First-principles data

reaction PH2Br(g) + e⁻ → PHBr⁺(g) + H(g) + 2e⁻ | CCSD(T)//ωB97X-D3(BJ) (remark: not checked against measurements) | thermochemical threshold at 0 K: 12.15 eV